Simulation summary

CaMg2Y3 in P4/mmm by r2SCAN+SOC → D(E) averaged from about 0.2 eV below to about 0.2 eV above EF 1.164 states/eV per atom
Ag₅Cu in #8 by DFT-HSE06 → D(E) averaged from about 0.2 eV below to about 0.2 eV above EF 0.250 states/eV per atom
Co5Ga4Al in P4/mmm by DFT (LDA) → D(E) averaged from about 0.2 eV below to about 0.2 eV above EF 0.656 states/eV per atom
SrCuP in P-6m2, (11-20) surface, 18.2 Å film by r2SCAN+SOC → D(E) averaged from about 0.2 eV below to about 0.2 eV above EF 0.106 states/eV per atom
Co₂Pt, slab cut parallel to the (110) plane, parent-cubic {100} orientation, thickness of about 7 Å, with replacement of the outermost cobalt by iron by PBEsol+SOC → D(E) averaged from about 0.2 eV below to about 0.2 eV above EF 1.173 states/eV per atom, maximum site-projected spin moment 2.833 Bohr magnetons, maximum absolute m_orb over all atomic sites 0.096 Bohr magnetons
Ta₂Ni₃(100) surface in #129, 4.7-Å-thick slab by DFT-r2SCAN → D(E) averaged from about 0.2 eV below to about 0.2 eV above EF 1.129 states/eV per atom
ZrPd₂Si₂(010) surface in #36, 5.6-Å-thick slab by r2SCAN+D3(BJ)-ATM+SOC → D(E) averaged from about 0.2 eV below to about 0.2 eV above EF 0.423 states/eV per atom
Hf₂NbGa in #123 by DFT-PBEsol → D(E) averaged from about 0.2 eV below to about 0.2 eV above EF 0.977 states/eV per atom, Fermi-surface average of vF 3.623 10⁵ m/s, Voigt–Reuss–Hill shear modulus 47.75 GPa, Hill Young's modulus EH 127.6 GPa, elastic tensor component C11 172.0 GPa, elastic tensor component C12 133.3 GPa